Computed values

DD-r2SCAN predicts that the aluminum–boron complex (AlSi–BSi) in sinoite (disilicon dinitride oxide) (in its lowest form at each charge) (remark: the supercell may bias an open shell's anisotropy; not checked against measurements) has a lowest eigenvalue of the elastic dipole tensor in charge state +1, with the Fermi level at the VBM (positive for lattice expansion) of -8.9 eV, an intermediate principal value of the elastic dipole tensor (positive = expansive) for charge state +1, Fermi level at the VBM of -4.7 eV and a largest elastic dipole eigenvalue at charge +1, Fermi energy at the valence-band maximum (positive if the lattice expands) of 0.7 eV. DD-r2SCAN predicts that the calcium–chlorine complex (CaAl–ClO) in alpha-alumina (in its lowest form at each charge) (remark: the supercell may bias an open shell's anisotropy; not checked against measurements) has a lowest eigenvalue of the elastic dipole tensor in charge state +1, with the Fermi level at the VBM (positive for lattice expansion) of 30.6 eV, an intermediate principal value of the elastic dipole tensor (positive = expansive) for charge state +1, Fermi level at the VBM of 36.2 eV and a largest elastic dipole eigenvalue at charge +1, Fermi energy at the valence-band maximum (positive if the lattice expands) of 50.2 eV. HSE06 gives the fluorine–magnesium complex (FO–MgSc) in cubic scandium oxide (in its lowest form at each charge) (remark: not checked against measurements) a lowest eigenvalue of the elastic dipole tensor in charge state 0 (positive for lattice expansion) of -2.0 eV, an intermediate eigenvalue of the elastic dipole tensor in charge state 0 (positive for lattice expansion) of -0.9 eV and a largest principal value of the elastic dipole tensor in charge state 0 (positive for lattice expansion) of -0.2 eV. DD-r2SCAN predicts that P on Si's site next to P on Si's site in HfSiO4 in I41/amd (in its lowest form at each charge) (remark: not checked against measurements) has a lowest eigenvalue of the elastic dipole tensor in charge state 0 (positive for lattice expansion) of 2.3 eV, an intermediate eigenvalue of the elastic dipole tensor in charge state 0 (positive for lattice expansion) of 3.0 eV and a largest principal value of the elastic dipole tensor in charge state 0 (positive for lattice expansion) of 7.0 eV. HSE06 gives the scandium–vacancy complex (ScHf–VO) in ordered Hf₀.₅Zr₀.₅O₂ in #7 (an ordered alloy, in its lowest form at each charge) (remark: the supercell may bias an open shell's anisotropy; not checked against measurements) a lowest eigenvalue of the elastic dipole tensor in charge state 0 (positive for lattice expansion) of -3.8 eV, an intermediate eigenvalue of the elastic dipole tensor in charge state 0 (positive for lattice expansion) of -0.1 eV and a largest principal value of the elastic dipole tensor in charge state 0 (positive for lattice expansion) of 1.7 eV. HSE06 gives the titanium–yttrium complex (TiHf–YHf) in baddeleyite-type hafnium oxide (in its lowest form at each charge) (remark: not checked against measurements) a lowest eigenvalue of the elastic dipole tensor in charge state -1, with the Fermi level at the VBM (positive for lattice expansion) of -1.9 eV, an intermediate principal value of the elastic dipole tensor (positive = expansive) for charge state -1, Fermi level at the VBM of 2.6 eV and a largest elastic dipole eigenvalue at charge -1, Fermi energy at the valence-band maximum (positive if the lattice expands) of 8.6 eV. DD-r2SCAN gives the silicon–silicon complex (SiGa–SiGa) in GaP (gallium phosphide) (in its lowest form at each charge) (remark: not checked against measurements) a lowest eigenvalue of the elastic dipole tensor in charge state +1, with the Fermi level at the VBM (positive for lattice expansion) of -8.1 eV, an intermediate principal value of the elastic dipole tensor (positive = expansive) for charge state +1, Fermi level at the VBM of -7.4 eV and a largest elastic dipole eigenvalue at charge +1, Fermi energy at the valence-band maximum (positive if the lattice expands) of 5.8 eV. HSE06 predicts that the zinc–vacancy complex (ZnAl–VAl) in AlN (aluminum nitride) (in its lowest form at each charge) (remark: the spin is unsure; not checked against measurements) has a lowest eigenvalue of the elastic dipole tensor in charge state -1, with the Fermi level at the VBM (positive for lattice expansion) of 4.4 eV, an intermediate principal value of the elastic dipole tensor (positive = expansive) for charge state -1, Fermi level at the VBM of 14.2 eV and a largest elastic dipole eigenvalue at charge -1, Fermi energy at the valence-band maximum (positive if the lattice expands) of 14.8 eV. HSE06 predicts that the carbon–nitrogen complex (CSi–NO) in alpha-quartz silica in #154 (in its lowest form at each charge) (remark: the supercell may bias an open shell's anisotropy; not checked against measurements) has a lowest eigenvalue of the elastic dipole tensor in charge state 0 (positive for lattice expansion) of -9.1 eV, an intermediate eigenvalue of the elastic dipole tensor in charge state 0 (positive for lattice expansion) of -7.6 eV and a largest principal value of the elastic dipole tensor in charge state 0 (positive for lattice expansion) of -3.0 eV. DD-r2SCAN gives the aluminum–hydrogen complex (Al_{Zn}–Hᵢ) in cubic zinc sulfide (in its lowest form at each charge) (remark: the pair may not be bound; not checked against measurements) a lowest eigenvalue of the elastic dipole tensor in charge state +2, with the Fermi level at the VBM (positive for lattice expansion) of 7.9 eV, an intermediate principal value of the elastic dipole tensor (positive = expansive) for charge state +2, Fermi level at the VBM of 8.4 eV and a largest elastic dipole eigenvalue at charge +2, Fermi energy at the valence-band maximum (positive if the lattice expands) of 11.3 eV. DD-r2SCAN predicts that the tin–tellurium complex (SnSi–TeSi) in Si (silicon) (in its lowest form at each charge) has a lowest eigenvalue of the elastic dipole tensor in charge state +1, with the Fermi level at the VBM (positive for lattice expansion) of 11.2 eV, an intermediate principal value of the elastic dipole tensor (positive = expansive) for charge state +1, Fermi level at the VBM of 16.3 eV and a largest elastic dipole eigenvalue at charge +1, Fermi energy at the valence-band maximum (positive if the lattice expands) of 16.3 eV. r²SCAN predicts that the calcium–magnesium complex (CaGa–MgGa) in beta-gallium oxide in #12 (in its lowest form at each charge) (remark: the pair may not be bound; not checked against measurements) has a lowest eigenvalue of the elastic dipole tensor in charge state -2, with the Fermi level at the VBM (positive for lattice expansion) of 16.0 eV, an intermediate principal value of the elastic dipole tensor (positive = expansive) for charge state -2, Fermi level at the VBM of 18.3 eV and a largest elastic dipole eigenvalue at charge -2, Fermi energy at the valence-band maximum (positive if the lattice expands) of 21.8 eV. r²SCAN gives the zinc–vacancy complex (ZnSn–VO) in cassiterite (tin dioxide) (in its lowest form at each charge) (remark: not checked against measurements) a lowest eigenvalue of the elastic dipole tensor in charge state 0 (positive for lattice expansion) of -5.2 eV, an intermediate eigenvalue of the elastic dipole tensor in charge state 0 (positive for lattice expansion) of -0.1 eV and a largest principal value of the elastic dipole tensor in charge state 0 (positive for lattice expansion) of 6.5 eV. r²SCAN predicts that the germanium–silicon complex (GeY–SiY) in bixbyite yttrium oxide (in its lowest form at each charge) (remark: not checked against measurements) has a lowest eigenvalue of the elastic dipole tensor in charge state +2, with the Fermi level at the VBM (positive for lattice expansion) of -28.1 eV, an intermediate principal value of the elastic dipole tensor (positive = expansive) for charge state +2, Fermi level at the VBM of -22.7 eV and a largest elastic dipole eigenvalue at charge +2, Fermi energy at the valence-band maximum (positive if the lattice expands) of -13.8 eV. GGA-PBEsol gives an interstitial platinum atom (Ptᵢ) in CuAu-I ordered In₀.₅Ga₀.₅As in #115 (an ordered alloy, in the lowest form on its migration path) (remark: a rival form or path lies close; not checked against measurements) a lowest eigenvalue of the elastic dipole tensor in charge state 0 (positive for lattice expansion) of 5.8 eV, an intermediate eigenvalue of the elastic dipole tensor in charge state 0 (positive for lattice expansion) of 6.7 eV and a largest principal value of the elastic dipole tensor in charge state 0 (positive for lattice expansion) of 8.6 eV. r²SCAN predicts that the sodium–titanium complex (NaMg–TiMg) in MgO (magnesium oxide) (in its lowest form at each charge) (remark: not checked against measurements) has a lowest eigenvalue of the elastic dipole tensor in charge state +1, with the Fermi level at the VBM (positive for lattice expansion) of 4.5 eV, an intermediate principal value of the elastic dipole tensor (positive = expansive) for charge state +1, Fermi level at the VBM of 6.4 eV and a largest elastic dipole eigenvalue at charge +1, Fermi energy at the valence-band maximum (positive if the lattice expands) of 6.5 eV.